First-principles data

At the HSE06 on r2SCAN geometries level, an O atom (bonded to 3 In and 1 Ga; 3.03 Å from the defect) at an O vacancy holding one H (charge +1; as H on metal; the missing O was bonded to 4 In; nearest metals In at 2.2 Å, In at 2.2 Å, In at 2.4 Å, In at 2.6 Å and In at 3.6 Å) in amorphous In-Ga-O with In:Ga = 2:1 (remark: such values missed their lab check; a learned potential made the glass) shows a ¹⁷O C_Q of 3.03 MHz.